Computed values

Calculations on Hg3Mn3Se4Te2 [P3m1, No. 156] with r²SCAN (remark: not the ground state) yield a formation energy per atom of -0.48 eV/atom.